compound	case	method	remark	result
amorphous Ta₂O₅ with 4.7 OH groups/nm²	surface O atom (bonded to 2 Ta, and to Hf of the adsorbate; 1.9 Å below the adsorbate-free surface's top heavy atom) beside the adsorbed product of the step O-HfCl3* + H2O → O-HfCl2(OH)* + HCl (earlier: HfCl4 binds at O-H and loses Cl as HCl), coverage = 0.79/nm2	r²SCAN+rVV10	one small patch, and a learned potential made the glass; the surface is metastable, as it has a lower form; the product may have lower forms	minimum bond distance r_min(O–Ta) 2.02 Å; O-Ta bond length (max) 2.06 Å; surface–adsorbate O–Hf bond length 2.10 Å
single gas-phase pair of neutral Se and Kr atoms	b = 0 trajectory on the lowest electronic state found, as a function of relative translational energy	scalar-relativistic LDA	not checked against measurements	minimum approach distance at an energy of 1000 eV 0.615 Å; minimum approach distance at an energy of 3000 eV 0.4304 Å
the product complex of the gas-phase ligand exchange MoF6 + AlH(CH3)2 → MoHF5 + Al(CH3)2F	singlet	r²SCAN-D4//ωB97X-D3(BJ)	not checked against measurements	ΔH(298 K) relative to separated reactants -178.7 kJ mol⁻¹
α-cristobalite SiO₂(101) slab with single (Q3) silanols at a coverage of 4.9 nm⁻²	O atom (in C2H7HfO2S; bonded to C and Hf; one of 2 alike) of the adsorbed product of the step O-Hf(OMe)3* + H2S → O-Hf(OMe)2(SH)* + MeOH (earlier: Hf(OMe)4 monomer binds at O-H and loses OMe as MeOH), coverage = 0.61/nm2	PBEsol ΔSCF on r²SCAN+rVV10 geometries	not checked against measurements; the product may have lower forms	ΔBE(O 1s) vs. O bonded to C and Hf in Hf(OMe)4(g) 0.33 eV
barium-doped Hf₀.₇₅Zr₀.₂₅O₂ in the polar Pca2_1 phase, Ba on 3.12% of cation sites with compensating V_O on 1.56% of O sites	stress-free, Hf₂₃Zr₈BaO₆₃ SQS supercell, one configuration	r²SCAN+rVV10	-	effective coordination number around O 3.3; average first-shell bond length of O 2.132 Å
bare, unpassivated (100) MgO	C atom (bonded to 3 H and N; one of 2 alike) of intact adsorbed SiMe3(NMe2), coverage = 0.71/nm2	HSE06 ΔSCF on r²SCAN+rVV10 geometries	not checked against measurements	C 1s BE shift referenced to C attached to 3 H and one N in TMSDMA vapor -0.57 eV
fragmentation of surface-bound SiCl₃N(C(CH₃)(NCH₃))(CH₃) into SiCl₃ and N,N'-dimethylacetamidinate (Me-amd) adsorbates on IrSi(011) with silicon termination (lattice constants b < a < c)	Me-amd: N,N'-dimethylacetamidinate	harmonic transition-state theory on optB88-vdW//rev-vdW-DF2	the same calculation in rev-vdW-DF2 missed its lab check on barriers; only an estimate, as no saddle converged	log10 of the reverse reaction rate per site in s⁻¹ at unit coverages and 300 °C -5.0; log10 of the reaction probability per gas-surface collision at 300 °C 0.0
antipolar orthorhombic (Pbca) Hf₀.₅Zr₀.₅O₂ doped with 6.25 cat.% Si	epitaxially strained to the (111) plane of the polar phase at -3% biaxial strain, in its own lowest-energy orientation, single Hf₁₅Zr₁₅Si₂O₆₄ SQS	r²SCAN+rVV10	not checked against measurements; the monoclinic phase is strongly distorted	energy relative to the monoclinic film 46.7 meV per formula unit
CH₃CH* dissociation to CH₂CH* + H* at the (10-11) surface of ruthenium	-	rev-vdW-DF2	not checked against measurements	ΔE_r (each adsorbed species calculated separately) -0.26 eV
In-Ga-Zn oxide (amorphous, 1:1:2 metal atomic ratio)	Ga atom (bonded to 4 O; 3.84 Å from the defect) at interstitial H (charge +1; as a hydroxyl; nearest metals Ga at 2.4 Å, Zn at 2.6 Å, Zn at 2.8 Å, Ga at 2.8 Å and In at 3.0 Å)	r²SCAN	not checked against measurements; a learned potential made the glass; without the cell's charged background, about 0.2 eV higher per unit of positive charge; with the core hole its sign may differ	initial-state Ga 1s core-level binding energy shift relative to the Ga average in the defect-free film -0.14 eV; initial-state gallium 1s core-electron binding energy minus that of the same atom without the defect 0.14 eV
γ-indium(II) selenide	Si substituting for Se, 3a site, CN = 3 (In), d_avg = 2.65 Å	r²SCAN+rVV10	this charge state isn't settled	Q_Bader(Si), q = 0 -0.22 e
Ga₂O₃ (amorphous)	O atom (bonded to 3 Ga; 2.85 Å from the defect) at an O vacancy holding two H (charge +2; as one H on metal and a hydroxyl; the missing O was bonded to 3 Ga; nearest metals Ga at 1.8 Å, Ga at 1.9 Å, Ga at 2.2 Å, Ga at 2.8 Å and Ga at 2.9 Å)	r²SCAN	such values missed their lab check; a learned potential made the glass	¹⁷O quadrupole coupling C_Q (eQV_zz/h) 6.26 MHz; quadrupolar asymmetry 0.38
amorphous ternary oxide containing gallium and zinc in a mole ratio of 5 to 1	Ga atom (neighbours O at 1.81, 1.83, 1.85 and 1.86 Å; nearest metal Zn at 2.83 Å; 2.97 Å from the defect) at interstitial H (charge 0; as H on metal; nearest metals Zn at 1.9 Å, Ga at 2.2 Å, Ga at 2.8 Å, Ga at 2.9 Å and Ga at 3.0 Å)	LAK on r²SCAN geometries	a learned potential made the glass; the isotropic part lacks core polarization; this form is never the stable one in HSE06	isotropic hyperfine parameter for ⁶⁹Ga -24.0 MHz; ⁶⁹Ga principal hyperfine coupling (smallest in magnitude) -22.5 MHz; ⁶⁹Ga hyperfine tensor eigenvalue of second-largest magnitude -24.4 MHz; gallium-69 principal hyperfine parameter A of largest magnitude -25.1 MHz
cleavage of adsorbed cyclo[CH(SiCl₂)CHCHCHCH] into adsorbed cyclopentadienyl and adsorbed SiCl₂ on the Si-terminated CoSi₂(111) surface	-	RPBE//rev-vdW-DF2	-	forward activation barrier from the adsorbed reactant 0.38 eV
amorphous ternary oxide containing indium and zinc in a mole ratio of 1 to 3	In atom (bonded to 6 O; 3.28 Å from the defect) at an O vacancy holding one H (charge +1; as H on metal; the missing O was bonded to 1 In and 3 Zn; nearest metals Zn at 1.9 Å, Zn at 1.9 Å, Zn at 2.5 Å, In at 2.7 Å and In at 3.3 Å)	LAK on r²SCAN geometries	such values missed their lab check, which had only other elements; a learned potential made the glass; the structure isn't a minimum in HSE06; the sign means little, as η is near 1	indium-115 quadrupolar coupling C_Q 154 MHz
aqueous Si–N hydrolysis assisted by H₃PO₄ at the SiF-NH corner site of a Si₄(NH)₆ cage cluster model of silicon nitride with the remaining corners capped by H	associative attack at 1 molar etchant, with 3 more water molecules included explicitly	r²SCAN-D4/SMD//B3LYP-D4	this method missed its lab check	Gibbs free energy of the product complex relative to the separated reactants at 25 °C -131.6 kJ mol⁻¹